Within PBEsol, Ta4Pd [Fmmm] is found to have a V/N of 17.0 Å³ per atom.